Calculated properties

Task: estimate the DFT-r2SCAN result for Y2Pt3CuSn4 (space group P-4m2).
Answer: reflectance (450 nm) 44 %, reflectance (550 nm) 46 %, reflectance (633 nm) 47 % and reflectance (650 nm) 47 %

Q: What does DFT-HSE06 give for C18H16Br2N4 (space group P2_1/c)?
A: The calculated least direct gap is 2.81 eV and the calculated band gap with spin-orbit coupling is 2.53 eV.